compound, symmetry, system, method, remark, result
CuAl2 (copper dialuminide), I4/mcm, off-center B on Al's site, LAK + defect scattering theory, not checked against measurements, direction-averaged residual resistivity per atomic percent in the dilute limit 7.28 μΩ cm per at.%
gaseous Cu3(C5HF6N2)3 in the saturated vapor over solid Cu3(C5HF6N2)3 (C5HF6N2 has SMILES FC(F)(F)c1cc(C(F)(F)F)[n-]n1), -, "molecular crystal, space group P-1, 2 formula units per primitive cell", r²SCAN+rVV10//rev-vdW-DF2, the same calculation in rev-vdW-DF2 missed its lab check on differences between like compounds; melting and decomposition are ignored; a very soft mode may overstate the entropy and pressure, vapor mole fraction yi at P_sat = 1 Torr 1